Calculated properties

| crystal | space group | theory | remark | E − E(F222) [meV atom⁻¹] |
|---|---|---|---|---|
| cubic SnPb | Pm$\bar{3}$m, No. 221 | PBEsol | doubtful | -19.52 |